Simulation summary

1. Ag₅CuO₂Te (space group No. 123), fixed Na₅CuO₂Te cell: DFT-PBEsol mean distance to the nearest neighbour 2.263 Å, mean distance from the Ag site to its 2 nearest neighbours 2.401 Å
2. SrPb₄Se₄S (space group No. 71), -3% (100) biaxial strain: mBJ calculated smallest direct gap 1.194 eV
3. Au₃In (space group No. 59), +1.5% (001) biaxial strain: SOGGA (remark: doubtful) energy relative to the unstrained cell 3.420 meV/atom
4. PbAuF₅ (space group No. 2): rVV10 (remark: doubtful) hole mass (harmonic mean over directions) 0.485 m_e
5. indium nitride (InN), +1.12% [11̄00]/[112̄0] shear strain: DFT-HSE06 calculated band gap 0.7 eV; vs measured: unstrained InN (P63mc): band gap 0.7 eV (approximate)
6. zinc chloride (ZnCl₂), two-dimensional (2D) nanosheet, biaxially strained in plane by -0.75%: PBEsol+U ionization energy 7.8 eV
7. Sc2Ag2Cu2InGa (space group P-4m2): DFT-PBEsol bulk modulus 108 GPa
8. Sc₅Sb₄Se (space group No. 87), +0.75% [100] uniaxial strain: DFT-PBEsol volume 24 Å³ per atom
9. Cd₂Zn₅S₇ (space group No. 160): Stillinger-Weber (force field) (remark: without LO-TO splitting) highest zone-center phonon 459 cm⁻¹
10. SrRhO₃ (space group No. 194): DFT-PBEsol volume 13 Å³ per atom
11. wolframite-type nickel molybdate (space group No. 13), +0.8% [010] uniaxial strain: DFT-r2SCAN magnetic moment 0.3 μB per atom
12. SnSi₂O₆ (space group No. 21), C222 site ordering, fraction of unlike pairs = 67%: DFT-r2SCAN lattice constant a 5.188 Å, lattice constant b 9.555 Å, lattice constant c 5.870 Å, density 3.091 g/cm³, mean distance to the nearest neighbour 1.646 Å
13. Ti4CoCu (space group P4/mmm): DFT-PBEsol density of states within about 0.2 eV of the Fermi level 0.652 states/eV per atom, spin polarisation near the Fermi level -0.68 %, largest spin moment on one atom 0.350 μB
14. Sc₅HfLi₄ (space group No. 123): DFT-HSE06 formation energy 0.2 eV per atom
15. ordered SnS₀.₂SeTe₀.₈ (space group No. 156): HSE06+D3(BJ) density of states within about 0.4 eV of the Fermi level 0.150 states/eV per atom
16. HfSnPtS6 (space group P3m1), on the lattice of HfSnPtSe6: evGW0@r2SCAN calculated band gap 1.6 eV